Task: estimate the RPBE on rescaled rev-vdW-DF2 geometries result for Ir_Ti defect at a depth of 1.0 Å in Si-terminated C49-TiSi2(021) (cell axes ordered a < c < b) (remark: the same calculation in rev-vdW-DF2 missed its lab check on pure metals; the real surface would probably be partly covered by its own adatoms).
Answer: substitutional energy of Ir at the Ti site (μ_Ir and μ_Ti from the pure solids) 0.35 eV and E_segr from a like site at 4.5 Å depth to this site (negative if exothermic) -1.69 eV

Q: What does rev-vdW-DF2 give for the reaction Ru(Me-amd)2(CO)2* → Ru(CH3NC(CH3)NCH2)(Me-amd)(CO)2* + H* on Ru(10-15) precovered with 5.9 O per nm² (1.69 nm² cell, Me-amd: N,N'-dimethylacetamidinate) (remark: this method missed its lab check on clean surfaces' barriers; the layer rearranges into a higher form than its reference, and a lower one may exist; the search may have missed a lower arrangement of the layer)?
A: The ETS − EIS, with the adsorbed reactant as initial state is 1.09 eV and the Ea,app (from the gas-phase reactant) is -2.79 eV.

Task: estimate the HSE06 ΔSCF on r2SCAN geometries result for an In atom (with a share of the trapped electrons; neighbours O at 2.12, 2.22, 2.27 and 2.33 Å; nearest metal In at 2.86 Å; 1.78 Å from the defect) at an O vacancy holding one H (charge -1; as H on metal; the missing O was bonded to 2 In and 1 Zn; nearest metals In at 1.8 Å, In at 1.9 Å, Zn at 2.2 Å, Ga at 3.3 Å and Zn at 3.5 Å) in amorphous InGaZnO4 (cooled at 3 K/ps) (remark: not checked against measurements; a learned potential made the glass; it may ionize in a larger cell; metals trap two of the electrons, and in HSE06 such forms are almost never as stable as charge +1; without the cell's charged background, about 0.2 eV higher per unit of positive charge).
Answer: In 3d chemical shift in binding energy, referenced to the average of all In sites in the defect-free film -0.66 eV

Task: estimate the r2SCAN result for a complex of a substitutional boron impurity at the silicon site and a substitutional yttrium impurity at the hafnium site (B_{Si}–Y_{Hf}) in tetragonal HfSiO4 (hafnium orthosilicate) (I4_1/amd) (charge 0, Cs symmetry, local vibrational mode: the 2nd highest of 3) (remark: may lie within the host's longitudinal optical band).
Answer: proportion of the vibrational mode's kinetic energy localised on the boron of the defect 0.44, proportion of the vibrational mode's kinetic energy carried by an O neighbour 1.38 Å away from the B of the defect (greater share of 2 such neighbours) 0.13, mode kinetic energy fraction on O at 1.38 Å from the defect B atom (lower value of 2 such neighbors) 0.13 and angle of the mode eigenvector to the crystallographic c axis at the defect's boron atom 3 deg

Task: estimate the HSE06 at r2SCAN's lattice result for a complex of a substitutional carbon impurity at the oxygen site and a substitutional germanium impurity at the zirconium site (C_{O}–Ge_{Zr}) in monoclinic zirconium oxide (P2_1/c) (q = -2, 4-coordinate O site, point group C1).
Answer: length of the defect's C-Ge bond 1.888 Å

Q: What does HSE06 give for a complex of a substitutional sulfur impurity at the phosphorus site and a gallium-site vacancy (S_{P}–V_{Ga}) in zinc-blende gallium(III) phosphide (charge 0, spin 1, about C3v symmetry, nucleus: S with 3 Ga at 2.35 Å, part of the defect, 3.81 Å from the atom with the most spin)?
A: The ³³S quadrupolar coupling constant CQ is 17.2 MHz, the quadrupolar asymmetry parameter ηQ is 0.00, the ∫(ρ↑ − ρ↓) dV over the atom's Voronoi cell is 0.008 electrons, the s-orbital spin population in the atom's PAW sphere is -0.001 electrons and the l = 1 component of the spin population in the atom's PAW sphere is 0.003 electrons.

Q: What does optB88-vdW//rev-vdW-DF2 give for CN on the Al-terminated (110) surface of D0₂₃ ZrAl3 (remark: the same calculation in rev-vdW-DF2 missed its lab check)?
A: The ΔEf (vs. CH4(g), NH3(g), H2(g)) is 1.79 eV.

Task: estimate the r2SCAN result for an O atom (bonded to 2 Ga and 1 Zn; 2.99 Å from the defect) at interstitial H (charge -1; as H on metal; nearest metals Ga at 1.6 Å, Zn at 2.5 Å, Zn at 3.0 Å, Zn at 3.1 Å and Zn at 3.2 Å) in amorphous gallium zinc oxide with an atomic Ga:Zn ratio of 2:1 (remark: not checked against measurements; a learned potential made the glass; usually not the lowest form at this charge; without the cell's charged background, about 0.2 eV higher per unit of positive charge; with the core hole its sign may differ).
Answer: initial-state O 1s binding energy relative to the average for oxygen in the defect-free film 0.38 eV and initial-state O 1s core-level binding energy shift relative to the same atom in the defect-free structure 0.26 eV

Task: estimate the rev-vdW-DF2 result for Co(EtCp)2 adsorbed on Si-terminated CoSi2(111) precovered with 4.7 I per nm² (in-plane cell area 1.49 nm²) (remark: includes a transfer of charge that depends on the cell, and is probably overstated).
Answer: max. C-C bond length (adsorbate) 1.53 Å and d_max(Co-C) within the adsorbate 2.06 Å

Q: What does HSE06 on r2SCAN geometries give for a Zn atom (bonded to 4 O at 1.89 to 2.04 Å) in amorphous gallium zinc oxide with an atomic Ga:Zn ratio of 1:1 (quenched sample no. 4, free of defects) (remark: such values missed their lab check; a learned potential made the glass)?
A: The ⁶⁷Zn quadrupole coupling constant (C_Q) is 13.9 MHz.

Q: What does PBEsol ΔSCF on r2SCAN+rVV10 geometries give for a surface In atom (bonded to 5 O, and to O of the adsorbate; 0.9 Å below the adsorbate-free surface's top heavy atom) beside intact adsorbed EtOH on bare bixbyite In2O3(111) (coverage 0.56 per nm²)?
A: The In 3d5/2 core-level shift with respect to the substrate line is -0.05 eV.

Q: What does PBEsol give for beryllium impurity at the CSL Σ5 (310)[001] symmetric tilt boundary in fcc copper (areal solute density 1/0.81 nm⁻²) (remark: only its sign in r2SCAN was checked against measurements)?
A: The effect of solute on work of separation, per solute atom, Rice-Wang (positive = cohesion-enhancing, negative = embrittling), ground-state solute site on either fracture surface is 0.48 eV.